## ferroelectric orthorhombic hafnium(IV) oxide, F_{O}-F_{O}, charge -1, spin 1/2, on the O site with 3 Hf at a mean 2.10 Å and the O site with 4 Hf at a mean 2.18 Å, about C1 symmetry, nucleus: Hf with 5 O at 2.10 to 2.21 Å and 2 F at 2.12 to 2.20 Å, 3.44 Å from the atom with the most spin
PBEsol on HSE06 geometries results
remark: this charge is never the stable one; the electron may be partly the host's own
integrated spin magnetization in the atom's Voronoi volume: 0.127 electrons

## zinc-blende indium monophosphide, V_{In}-N_{P}, charge -2, spin 1/2, about Cs symmetry, nucleus: In with 4 P at 2.55 to 2.58 Å, 2.56 Å from the atom with the most spin, mean of 2 alike
HSE06 results
integrated spin magnetization in the atom's Voronoi volume: 0.005 electrons
N_s↑ − N_s↓ in the atom's PAW sphere: -0.004 electrons
local p-channel spin population (PAW-sphere projection): -0.004 electrons
d-projected spin magnetization within the atom's PAW sphere: 0.009 electrons

## 4H-carborundum, N_{i}-Ti_{Si}, 4H polytype, charge +2, spin 1/2, on the quasi-cubic site of Si, about Cs symmetry, nucleus: Ti with 5 C at 1.96 to 2.79 Å, 1 N at 2.15 Å and 2 Si at 2.64 Å, part of the defect, 2.15 Å from the atom with the most spin
DD-PBE0 on HSE06 geometries results
integrated spin magnetization in the atom's Voronoi volume: -0.003 electrons

## elemental silicon-I, S_{Si}-Bi_{Si}, charge 0, spin 1/2, about Cs symmetry, nucleus: Si with 4 Si at 2.35 to 2.37 Å, 3.73 Å from the atom with the most spin, mean of 2 alike
HSE06 results
remark: probably depends on the cell's size
integrated spin magnetization in the atom's Voronoi volume: 0.015 electrons
N_s↑ − N_s↓ in the atom's PAW sphere: 0.002 electrons
local p-channel spin population (PAW-sphere projection): 0.002 electrons
d-projected spin magnetization within the atom's PAW sphere: 0.001 electrons

## α-Al2O3 (R-3c), Cl on O's site next to Ga on Al's site, charge 0, spin 1/2, about C1 symmetry, nucleus: O with 3 Al at 1.83 to 1.93 Å and 1 Ga at 1.98 Å, 1.98 Å from the atom with the most spin
r²SCAN on HSE06 geometries results
remark: this charge is never the stable one
integrated spin magnetization in the atom's Voronoi volume: 0.103 electrons

## HfZrO4 (hafnium zirconate) (#7), V_{O}-Y_{Zr}, polar orthorhombic phase, Hf and Zr in alternate (001) planes, charge +2, spin 1/2, on the O site with 1 Hf and 2 Zr at a mean 2.11 Å, about C1 symmetry, nucleus: Hf with 7 O at 2.07 to 2.24 Å, 2.11 Å from the atom with the most spin
HSE06 results
integrated spin magnetization in the atom's Voronoi volume: -0.007 electrons
local p-channel spin population (PAW-sphere projection): -0.001 electrons
d-projected spin magnetization within the atom's PAW sphere: -0.007 electrons

## wurtzite AlN (P63mc), Cr on Al's site, charge -2, spin 5/2, about C3v symmetry, nucleus: Cr with 4 N at 2.13 to 2.15 Å, part of the defect and with the most spin
r²SCAN on HSE06 geometries results
integrated spin magnetization in the atom's Voronoi volume: 4.137 electrons

## cassiterite (tin(IV) oxide), Y_{Sn}, charge +1, spin 1, about C2v symmetry, nucleus: Sn with 6 O at 1.99 to 2.16 Å, 2.16 Å from the atom with the most spin, mean of 2 alike
r²SCAN on HSE06 geometries results
integrated spin magnetization in the atom's Voronoi volume: -0.008 electrons

## ZB gallium monoarsenide, Si_{Ga}-O_{As}, charge -1, spin 1/2, about Cs symmetry, nucleus: Ga with 3 As at 2.53 to 2.69 Å and 1 Ga at 2.84 Å, with the most spin, mean of 2 alike
DD-PBE0 on HSE06 geometries results
remark: this charge is never the stable one
integrated spin magnetization in the atom's Voronoi volume: 0.177 electrons

## wurtzite gallium mononitride, In_{Ga}-Cd_{Ga}, charge +1, spin 1, about C1 symmetry, nucleus: Ga with 4 N at 1.93 to 1.94 Å, 3.89 Å from the atom with the most spin
HSE06 results
integrated spin magnetization in the atom's Voronoi volume: -0.007 electrons
N_s↑ − N_s↓ in the atom's PAW sphere: -0.005 electrons
local p-channel spin population (PAW-sphere projection): -0.008 electrons
d-projected spin magnetization within the atom's PAW sphere: 0.008 electrons

## beta-trisilicon tetranitride, Hf_{Si}-C_{Si}, charge +1, spin 1/2, about C1 symmetry, nucleus: Si with 4 N at 1.70 to 1.77 Å, 3.28 Å from the atom with the most spin
HSE06 results
integrated spin magnetization in the atom's Voronoi volume: 0.001 electrons
N_s↑ − N_s↓ in the atom's PAW sphere: -0.001 electrons
d-projected spin magnetization within the atom's PAW sphere: 0.002 electrons

## zinc-blende GaP (F-43m), O on P's site next to a vacancy of Ga, charge -1, spin 1/2, about C1 symmetry, nucleus: P with 3 Ga at 2.33 to 2.37 Å, with the most spin
r²SCAN on HSE06 geometries results
integrated spin magnetization in the atom's Voronoi volume: 0.366 electrons

## monoclinic zirconium(IV) oxide (#14), H_{i}-Ta_{Zr}, charge +1, spin 1/2, about C1 symmetry, nucleus: Ta with 7 O at 2.06 to 2.20 Å and 1 H at 2.36 Å, part of the defect and with the most spin
r²SCAN on HSE06 geometries results
remark: this charge is never the stable one
integrated spin magnetization in the atom's Voronoi volume: 0.608 electrons